Computed values

When Zr2TiSiO8 [I-4m2] is calculated with MACE-MPA-0 (machine-learned potential), the isotropic shear modulus μ (Hill approximation) is 71.30 GPa, the Young's modulus E in the Hill approximation is 190.6 GPa, the elastic stiffness coefficient c11 is 332.6 GPa, the elastic stiffness coefficient c12 is 71.87 GPa, the elastic stiffness coefficient c13 is 137.6 GPa and the elastic stiffness coefficient c33 is 424.1 GPa.
We ran PET-OMat-S (machine-learned potential) on FeSi-type OsSi and found that its isotropic shear modulus μ (Hill approximation) is 67.17 GPa, its Young's modulus E in the Hill approximation is 181.7 GPa, its elastic stiffness coefficient c11 is 233.2 GPa, its elastic stiffness coefficient c12 is 191.8 GPa, its elastic stiffness coefficient c44 is 139.6 GPa and its ν (Hill average) is 0.353.
When WCrAlC [P63mc] is calculated with MACE-MPA-0 (machine-learned potential), the isotropic shear modulus μ (Hill approximation) is 106.3 GPa, the Young's modulus E in the Hill approximation is 272.9 GPa, the elastic stiffness coefficient c11 is 333.7 GPa, the elastic stiffness coefficient c12 is 144.8 GPa, the elastic stiffness coefficient c13 is 139.8 GPa and the elastic stiffness coefficient c33 is 378.9 GPa.
Experimentally, Sn3N4 (Fd-3m) has a shear modulus of 64 GPa (γ, spinel, nanoindentation). We ran PBE on spinel Sn3N4 [Fd-3m] and found that its isotropic shear modulus μ (Hill approximation) is 93.64 GPa, its Young's modulus E in the Hill approximation is 228.6 GPa, its elastic stiffness coefficient c11 is 217.9 GPa, its elastic stiffness coefficient c12 is 95.58 GPa and its elastic stiffness coefficient c44 is 124.6 GPa.
When V4N [Pm-3m] is calculated with PET-MAD-S 1.6 (machine-learned potential), the isotropic shear modulus μ (Hill approximation) is 9.34 GPa, the Young's modulus E in the Hill approximation is 27.61 GPa, the elastic stiffness coefficient c11 is 240.5 GPa, the elastic stiffness coefficient c12 is 193.0 GPa, the elastic stiffness coefficient c44 is 4.41 GPa and the ν (Hill average) is 0.478.
We ran MACE-MPA-0 (machine-learned potential) on TiAg3 [Pm-3m] and found that its isotropic shear modulus μ (Hill approximation) is 19.97 GPa, its Young's modulus E in the Hill approximation is 55.57 GPa, its elastic stiffness coefficient c11 is 95.18 GPa, its elastic stiffness coefficient c12 is 79.87 GPa, its elastic stiffness coefficient c44 is 37.12 GPa and its ν (Hill average) is 0.391.
When Nb4ZrC2N3 [P-6m2] is calculated with PET-OMat-S (machine-learned potential), the isotropic shear modulus μ (Hill approximation) is 132.4 GPa, the Young's modulus E in the Hill approximation is 340.7 GPa, the elastic stiffness coefficient c11 is 465.2 GPa, the elastic stiffness coefficient c12 is 163.6 GPa, the elastic stiffness coefficient c13 is 126.6 GPa and the elastic stiffness coefficient c33 is 643.8 GPa.
When ordered Sn0.1Si0.4Ge0.5 [Imm2] is calculated with SevenNet-0 (machine-learned potential), the isotropic shear modulus μ (Hill approximation) is 25.28 GPa and the Young's modulus E in the Hill approximation is 66.86 GPa.
We ran PET-OMat-S+D3(BJ) (machine-learned potential) on GaInAlN3 [C2/m] and found that its isotropic shear modulus μ (Hill approximation) is 115.2 GPa, its Young's modulus E in the Hill approximation is 288.1 GPa, its ν (Hill average) is 0.251, its polycrystalline P-wave velocity is 7.076 km s⁻¹, its shear sound speed (polycrystalline) is 4.081 km s⁻¹ and its Debye temperature Θ_D from the average sound velocity is 623.1 K.
We ran MACE-MPA-0 (machine-learned potential) on ordered In0.8Al0.2P0.8As0.2 [Imm2] and found that its isotropic shear modulus μ (Hill approximation) is 29.90 GPa, its Young's modulus E in the Hill approximation is 78.49 GPa, its ν (Hill average) is 0.313, its empirically predicted hardness H_V is 4.515 GPa, its polycrystalline P-wave velocity is 4.999 km s⁻¹ and its shear sound speed (polycrystalline) is 2.610 km s⁻¹.
When Co2AgCu [R3m] is calculated with EAM (force field), the isotropic shear modulus μ (Hill approximation) is 41.81 GPa, the Young's modulus E in the Hill approximation is 113.9 GPa, the elastic stiffness coefficient c11 is 206.7 GPa, the elastic stiffness coefficient c12 is 106.8 GPa, the elastic stiffness coefficient c13 is 93.57 GPa and the elastic stiffness coefficient c33 is 242.6 GPa.
We ran PBE+D3(BJ) on ordered W0.5Mo0.5STe [P-6m2] (remark: doubtful) and found that its isotropic shear modulus μ (Hill approximation) is 38.30 GPa, its Young's modulus E in the Hill approximation is 94.14 GPa, its elastic stiffness coefficient c11 is 161.3 GPa, its elastic stiffness coefficient c12 is 68.57 GPa, its elastic stiffness coefficient c13 is 13.88 GPa and its elastic stiffness coefficient c33 is 71.63 GPa.
We ran PET-OMat-S (machine-learned potential) on VMoGeSi3 [Amm2] and found that its isotropic shear modulus μ (Hill approximation) is 130.4 GPa and its Young's modulus E in the Hill approximation is 312.1 GPa.
We ran SevenNet-0 (machine-learned potential) on RuCoGeSi [P4mm] and found that its isotropic shear modulus μ (Hill approximation) is 20.31 GPa, its Young's modulus E in the Hill approximation is 58.89 GPa, its elastic stiffness coefficient c11 is 246.9 GPa, its elastic stiffness coefficient c12 is 149.3 GPa, its elastic stiffness coefficient c13 is 180.5 GPa and its elastic stiffness coefficient c33 is 249.4 GPa.
We ran GFN1-xTB (tight binding) on ordered In0.25Ga0.75As [P3m1] and found that its isotropic shear modulus μ (Hill approximation) is 25.28 GPa, its Young's modulus E in the Hill approximation is 66.46 GPa, its elastic stiffness coefficient c11 is 94.88 GPa, its elastic stiffness coefficient c12 is 44.70 GPa, its elastic stiffness coefficient c13 is 33.83 GPa and its elastic stiffness coefficient c33 is 124.9 GPa.
When Ga2Al2PN3 [Amm2] (atomic ordering with Ama2 symmetry) is calculated with MACE-MPA-0 (machine-learned potential), the isotropic shear modulus μ (Hill approximation) is 62.97 GPa, the Young's modulus E in the Hill approximation is 160.8 GPa, the highest Γ-point phonon frequency of the simulation cell is 618.0 cm⁻¹ and the ΔE vs. Fmm2 order is 34.85 meV per atom.